Simulation summary

crystal & case & method & remark & result \\
\hline
amorphous GaZnO_x (Ga/Zn = 2/1) & O atom (neighbours Ga at 1.82 Å (which has 3 O), Ga at 1.88 Å (4 O), Zn at 2.01 Å (4 O); 1.62 Å from the defect) at an O vacancy (charge +1; the missing O was bonded to 3 Ga; nearest metals Ga at 1.5 Å, Ga at 2.2 Å, Ga at 2.6 Å, Zn at 3.3 Å and Ga at 3.3 Å) & HSE06 on r2SCAN geometries & a learned potential made the glass; this form is never the stable one in HSE06 & l = 0 component of the spin population in the atom's PAW augmentation sphere 0.006 electrons; spin-up minus spin-down p occupancy of the atom's PAW sphere 0.047 electrons \\
amorphous In-Ga-Zn-O (In:Ga:Zn = 3:1:2) & In atom (neighbours O at 2.09, 2.09, 2.10 and 2.19 Å; nearest metal In at 2.98 Å; 2.17 Å from the defect) at an O vacancy (charge +1; the missing O was bonded to 3 In and 1 Ga; nearest metals In at 2.0 Å, In at 2.2 Å, In at 2.3 Å, Ga at 2.9 Å and Zn at 3.2 Å) & r2SCAN meta-GGA & a learned potential made the glass; this form is never the stable one in HSE06 & l = 0 component of the spin population in the atom's PAW augmentation sphere 0.032 electrons; spin-up minus spin-down p occupancy of the atom's PAW sphere 0.040 electrons; spin-up minus spin-down d occupation in the atom's PAW sphere 0.015 electrons \\
amorphous In-Ga-Zn-O (In:Ga:Zn = 1:3:6) & O atom (neighbours Ga at 1.86 Å (which has 3 O), Zn at 2.02 Å (4 O), Zn at 2.10 Å (4 O), Zn at 2.16 Å (5 O); 3.2 Å from the defect) at an O vacancy (charge +1; the missing O was bonded to 1 Ga and 2 Zn; nearest metals Zn at 1.6 Å, Ga at 1.8 Å, Zn at 2.4 Å, Zn at 2.6 Å and Ga at 2.8 Å) & LAK on r2SCAN geometries & a learned potential made the glass; this form is never the stable one in HSE06 & l = 0 component of the spin population in the atom's PAW augmentation sphere 0.004 electrons; spin-up minus spin-down p occupancy of the atom's PAW sphere 0.059 electrons \\
amorphous In-Ga-Zn-O (In:Ga:Zn = 3:1:1) & O atom (neighbours In at 2.16 Å (which has 6 O), In at 2.16 Å (4 O), In at 2.19 Å (5 O), In at 2.34 Å (6 O); 3.25 Å from the defect) at an O vacancy (charge +1; the missing O was bonded to 1 In and 3 Zn; nearest metals In at 2.1 Å, Zn at 2.2 Å, Zn at 2.5 Å, Zn at 2.7 Å and Zn at 3.3 Å) & r2SCAN meta-GGA & a learned potential made the glass; it may ionize in a larger cell; this form is never the stable one in HSE06 & l = 0 component of the spin population in the atom's PAW augmentation sphere 0.008 electrons; spin-up minus spin-down p occupancy of the atom's PAW sphere 0.033 electrons \\
a-InGaZnO$_{4}$ (cooling rate 270 K/ps) & O atom (neighbours Ga at 1.91 Å (which has 3 O), Zn at 1.99 Å (4 O), Zn at 2.06 Å (5 O), Zn at 2.12 Å (5 O); 2.01 Å from the defect) at an O vacancy (charge +1; the missing O was bonded to 2 In and 1 Ga; nearest metals Ga at 1.3 Å, In at 2.3 Å, In at 3.0 Å, Zn at 3.1 Å and Zn at 3.6 Å) & r2SCAN meta-GGA & a learned potential made the glass; it may ionize in a larger cell; this form is never the stable one in HSE06 & l = 0 component of the spin population in the atom's PAW augmentation sphere 0.008 electrons; spin-up minus spin-down p occupancy of the atom's PAW sphere 0.061 electrons \\
amorphous In-Ga-Zn oxide (In:Ga:Zn = 1:3:2) & Ga atom (neighbours O at 1.79, 1.82 and 1.86 Å; nearest metal Ga at 2.72 Å; 1.69 Å from the defect) at an O vacancy holding one H (charge 0; as H on metal; the missing O was bonded to 3 Ga; nearest metals Ga at 1.7 Å, Ga at 2.0 Å, Ga at 2.1 Å, Ga at 3.4 Å and Ga at 3.6 Å) & LAK on r2SCAN geometries & a learned potential made the glass; this form is never the stable one in HSE06 & l = 0 component of the spin population in the atom's PAW augmentation sphere 0.041 electrons; spin-up minus spin-down p occupancy of the atom's PAW sphere 0.065 electrons; spin-up minus spin-down d occupation in the atom's PAW sphere 0.014 electrons \\
amorphous InZnO_x (In/Zn = 1/3) & Zn atom (neighbours O at 1.93, 2.01, 2.03 and 2.07 Å; H at 2.02 Å; nearest metal Zn at 2.86 Å; 2.02 Å from the defect) at interstitial H (charge 0; as H on metal; nearest metals Zn at 1.7 Å, Zn at 2.0 Å, Zn at 2.0 Å, Zn at 2.7 Å and Zn at 3.1 Å) & LAK on r2SCAN geometries & a learned potential made the glass; the structure isn't a minimum in HSE06; this form is never the stable one in HSE06 & l = 0 component of the spin population in the atom's PAW augmentation sphere -0.005 electrons; spin-up minus spin-down p occupancy of the atom's PAW sphere -0.004 electrons; spin-up minus spin-down d occupation in the atom's PAW sphere 0.018 electrons \\
amorphous In-Ga-Zn-O (In:Ga:Zn = 1:2:1) & In atom (neighbours O at 2.13, 2.19, 2.28, 2.43 and 2.61 Å; nearest metal Ga at 2.98 Å; 2.55 Å from the defect) with the most spin in its sphere at an O vacancy holding one H (charge 0; as H on metal; the missing O was bonded to 3 In and 1 Ga; nearest metals Ga at 2.2 Å, In at 2.4 Å, In at 2.5 Å, In at 2.6 Å and Zn at 3.1 Å) & LAK on r2SCAN geometries & a learned potential made the glass; it may ionize in a larger cell; this form is never the stable one in HSE06 & l = 0 component of the spin population in the atom's PAW augmentation sphere 0.231 electrons; spin-up minus spin-down p occupancy of the atom's PAW sphere 0.056 electrons; spin-up minus spin-down d occupation in the atom's PAW sphere -0.007 electrons \\
amorphous Ga-Zn oxide (Ga:Zn = 1:1) & O atom (neighbours Ga at 1.78 Å (which has 3 O), Ga at 1.82 Å (4 O); 2.78 Å from the defect) at an O vacancy holding two H (charge +1; as H2; the missing O was bonded to 2 Ga and 2 Zn; nearest metals Ga at 1.9 Å, Zn at 2.4 Å, Zn at 3.0 Å, Zn at 3.0 Å and Ga at 3.1 Å) & LAK on r2SCAN geometries & a learned potential made the glass; this form is never the stable one in HSE06 & l = 0 component of the spin population in the atom's PAW augmentation sphere 0.006 electrons; spin-up minus spin-down p occupancy of the atom's PAW sphere 0.051 electrons \\
amorphous In-Ga oxide (In:Ga = 1:1) & Ga atom (neighbours O at 1.86, 1.88 and 1.90 Å; nearest metal Ga at 3.11 Å; 1.95 Å from the defect) with the most spin in its sphere at an O vacancy (charge +1; the missing O was bonded to 3 Ga; nearest metals Ga at 1.8 Å, Ga at 2.0 Å, Ga at 2.5 Å, In at 3.4 Å and Ga at 3.9 Å) & HSE06 on r2SCAN geometries & a learned potential made the glass; it may ionize in a larger cell; this form is never the stable one in HSE06 & l = 0 component of the spin population in the atom's PAW augmentation sphere 0.162 electrons; spin-up minus spin-down p occupancy of the atom's PAW sphere 0.109 electrons; spin-up minus spin-down d occupation in the atom's PAW sphere 0.003 electrons \\
amorphous GaZnO_x (Ga/Zn = 1/5) & O atom (neighbours Ga at 1.81 Å (which has 4 O), Zn at 1.93 Å (3 O), Zn at 2.00 Å (5 O); 2.7 Å from the defect) at interstitial H (charge 0; as H on metal; nearest metals Zn at 1.6 Å, Zn at 1.7 Å, Zn at 2.6 Å, Zn at 2.7 Å and Ga at 3.3 Å) & r2SCAN meta-GGA & a learned potential made the glass; the structure isn't a minimum in HSE06; this form is never the stable one in HSE06 & l = 0 component of the spin population in the atom's PAW augmentation sphere 0.002 electrons; spin-up minus spin-down p occupancy of the atom's PAW sphere 0.084 electrons \\
amorphous In-Zn oxide (In:Zn = 1:5) & O atom (neighbours Zn at 1.92 Å (which has 4 O), Zn at 1.98 Å (4 O), In at 2.06 Å (5 O); 2.48 Å from the defect) at interstitial H (charge 0; as H on metal; nearest metals Zn at 1.7 Å, Zn at 1.7 Å, Zn at 2.4 Å, Zn at 2.5 Å and Zn at 2.9 Å) & HSE06 on r2SCAN geometries & a learned potential made the glass; the structure isn't a minimum in HSE06; this form is never the stable one in HSE06 & l = 0 component of the spin population in the atom's PAW augmentation sphere 0.004 electrons; spin-up minus spin-down p occupancy of the atom's PAW sphere 0.110 electrons \\